Simulation summary

crystal	symmetry	system	functional	remark	result
hydroxylated monoclinic ZrO2(-111) with 4.5 bridging OH nm⁻²	-	reaction C5H7O2* + H2O → Hacac + OH* at a full inhibitor layer of acetylacetone (enol) (bound by Hacac + OH* → C5H7O2* + H2O; 3.0 per nm²), 1.33 nm² surface unit cell	r²SCAN+rVV10	-	lower bound on ν_imag of the transition state 321 cm^-1; ZPE(TS) − ZPE(separated reactants) 0.12 eV
dissociative electron attachment to gas-phase AsH(CF3) yielding As(CF3)⁻ + H	-	-	ωB97M-V//ωB97X-D3(BJ)	not checked against measurements	thermochemical reaction threshold ΔE(0 K) 1.17 eV
gas-phase reaction HfCpCl3 + Si(OOH)(OSiH3)3 → Hf(OOSi(OSiH3)3)Cl3 + CpH	-	second reactant: a molecular model of a hydroperoxide; surface modeled: silica	ωB97M-V//ωB97X-D3(BJ)	not checked against measurements; another of the model's groups binds in the highest saddle, which may lie too low; part of the path wasn't followed, so the barrier may be higher	singlet TS enthalpy relative to isolated reactants (T = 298 K) 46.2 kJ/mol
gas-phase dissociative ionization e⁻ + As(tBu)Cl2 → AsCl2 + tBu⁺ + 2 e⁻	-	-	r²SCAN-D4//ωB97X-D3(BJ)	not checked against measurements	thermochemical reaction threshold ΔE(0 K) 8.96 eV
gas-phase oxidative addition Ru(C2H5)Cp(CO) + NH3 → RuH(C2H5)(NH2)Cp(CO)	-	-	PW6B95-D3(BJ)//ωB97X-D3(BJ)	the same calculation in ωB97M-V missed its lab check on transition metals' reaction enthalpies	molar reaction enthalpy ΔrH at T = 298 K 83.6 kJ/mol
amorphous form of InGaZnO4	-	O atom (bonded to 2 In, 1 Ga and 1 Zn; 3.43 Å from the defect) at an O vacancy holding two H (charge +2; as one H on metal and a hydroxyl; the missing O was bonded to 1 In, 1 Ga and 1 Zn; nearest metals Zn at 1.9 Å, Ga at 2.0 Å, In at 2.5 Å, Ga at 2.7 Å and Ga at 3.1 Å)	r²SCAN	not checked against measurements; a learned potential made the glass; without the cell's charged background, about 0.2 eV higher per unit of positive charge; with the core hole its sign may differ	ΔEB(O 1s, initial state) with respect to the pristine-film O average 0.11 eV; initial-state O 1s core-level binding energy shift relative to the same atom in the defect-free structure 0.06 eV
molybdenum phosphide	P-6m2	freestanding (0001) thin film (t = 1.11 nm), 7 atomic layers, P-terminated on both sides, T = 300 K, transport along [1-100]	PBEsol + non-self-consistent spin-orbit coupling on rescaled r²SCAN geometries	not checked against measurements; very sensitive to the Fermi level	Sharvin conductance per unit width 4.02 G₀/nm; Sharvin conductance per unit cross section GSh/A 0.282 ×10¹⁵ S/m²; Sharvin conductance per unit area relative to the bulk value 0.455; conductivity relative to bulk at the same constant relaxation time 0.239
gas-phase dissociative electron attachment e⁻ + IMe → C5H7N2⁻ (SMILES [CH2]n1[c-][n+](C)cc1) + H	-	parent molecule: 1,3-dimethylimidazol-2-ylidene	B2GP-PLYP-D3(BJ)//ωB97X-D3(BJ)	not checked against measurements	thermochemical reaction threshold ΔE(0 K) 3.71 eV